reconstructed a-SiO2 surface with OH, further modified with 2.8 HF per nm², recoil ejection of SiF2 from the surface, E_recoil = 20.83 eV applied to SiF2 as a whole along the outward surface normal, 2 Si-O surface bonds, Si 3.09 Å below the topmost atom, 1.45 nm² cell, 0 K, single trajectory, desorbing fragment = kicked atoms and any ligands dragged along, minus those lost by r2SCAN molecular dynamics (remark: a learned potential made the glass) → upward displacement of the departing fragment at t = 6.9 fs 0.53 Å, upward displacement of the departing fragment at t = 13.7 fs 1.01 Å, upward displacement of the departing fragment at t = 22.53 fs 1.55 Å, upward displacement of the departing fragment at t = 32.47 fs 2.05 Å, upward displacement of the departing fragment at t = 45.17 fs 2.53 Å, upward displacement of the departing fragment at t = 63.17 fs 3.01 Å
initially bare Mo(110), then modified (added N: 3.6 per nm²), recoil ejection of MoN from the surface, kick along the outward normal to the group MoN as a whole with ligands that it shared with its neighbours, which has 10 Mo-Mo and 2 N-Mo bonds to the surface and whose Mo lies 1.08 Å below the highest atom, 0.84 nm² cell at 0 K, one trajectory after a recoil of 10.93 eV, the departing fragment being the kicked atoms with any ligands that hung on them, less any that have broken away by r2SCAN molecular dynamics → upward displacement of the departing fragment at t = 13.41 fs 0.57 Å, upward displacement of the departing fragment at t = 26.56 fs 1.06 Å, upward displacement of the departing fragment at t = 40.89 fs 1.52 Å, upward displacement of the departing fragment at t = 59.49 fs 2.03 Å, upward displacement of the departing fragment at t = 78.94 fs 2.53 Å, upward displacement of the departing fragment at t = 101.29 fs 3.03 Å
α-Al2O3(0001), initially bare, with O replaced by 2 Cl at 5.1 per nm², recoil ejection of AlCl from the surface, kick along the outward normal to the group fragment of 1 Al and 1 Cl as a whole with ligands that it shared with its neighbours, which has 2 Al-O, 2 Al-Cl and 1 Cl-Al bonds to the surface and whose Al lies 4.32 Å below the highest atom, 1.37 nm² cell at 0 K, one trajectory after a recoil of 9.972 eV, the departing fragment being the kicked atoms with any ligands that hung on them, less any that have broken away by r2SCAN molecular dynamics (remark: may be off, as the trajectory didn't conserve energy well) → upward displacement of the departing fragment at t = 172.34 fs 3.52 Å, upward displacement of the departing fragment at t = 583.57 fs 4.00 Å, upward displacement of the departing fragment at t = 643.56 fs 4.51 Å, upward displacement of the departing fragment at t = 709.56 fs 5.01 Å
initially clean Al(110) with 2.2 Br atoms added per nm², recoil ejection of Br from the surface, kick along the outward normal to the Br atom, which has 1 Br-Al bond to the surface and is outermost, 0.90 nm² cell at 0 K, one trajectory after a recoil of 3.346 eV, the departing fragment being the kicked atoms with any ligands that hung on them, less any that have broken away by r2SCAN molecular dynamics → upward displacement of the departing fragment at t = 290.59 fs 3.52 Å
amorphous InGaZnO4 with 2 F substituted for each O at 3.4 per nm², from the bare surface, recoil ejection of GaF from the surface, kick along the outward normal to the group GaF as a whole with ligands that it shared with its neighbours, which has 2 Ga-O, 2 Ga-F and 1 F-Zn bonds to the surface and whose Ga lies 1.52 Å below the highest atom, 1.16 nm² cell at 0 K, one trajectory after a recoil of 14.89 eV, the departing fragment being the kicked atoms with any ligands that hung on them, less any that have broken away by r2SCAN molecular dynamics (remark: a learned potential made the glass) → upward displacement of the departing fragment at t = 130.69 fs 3.51 Å
m-HfO2(001), bare and reconstructed, then with O replaced by 2 Cl at 2.8 per nm², recoil ejection of HfCl from the surface, Hf at z_top − 3.62 Å (z_top = highest atom), HfCl kicked as one unit along the outward normal with its shared ligands, bonded to the surface via 5 Hf-O, 1 Hf-Cl and 1 Cl-Hf, A = 1.06 nm², T = 0 K, 25.31 eV recoil, single trajectory, fragment = kicked atoms + ligands that went with them − any that came off by r2SCAN molecular dynamics → upward displacement of the departing fragment at t = 97.28 fs 3.50 Å, upward displacement of the departing fragment at t = 116.19 fs 4.01 Å, upward displacement of the departing fragment at t = 136.16 fs 4.51 Å, upward displacement of the departing fragment at t = 160.57 fs 5.05 Å, upward displacement of the departing fragment at t = 185.43 fs 5.52 Å, upward displacement of the departing fragment at t = 217.41 fs 6.04 Å
rearranged form of fluorinated wurtzite ZnO(10-10), with F, recoil ejection of Zn from the surface, kick along the outward normal to the Zn atom, which has 4 Zn-F and 1 Zn-O bonds to the surface and lies 1.34 Å below the highest atom, 1.34 nm² cell at 0 K, one trajectory after a recoil of 4.854 eV, the departing fragment being the kicked atoms with any ligands that hung on them, less any that have broken away by r2SCAN molecular dynamics (remark: may be off, as the trajectory didn't conserve energy well) → upward displacement of the departing fragment at t = 15.32 fs 0.55 Å, upward displacement of the departing fragment at t = 33 fs 1.06 Å, upward displacement of the departing fragment at t = 50.99 fs 1.50 Å, upward displacement of the departing fragment at t = 74.99 fs 2.01 Å, upward displacement of the departing fragment at t = 104.99 fs 2.53 Å, upward displacement of the departing fragment at t = 152.99 fs 3.03 Å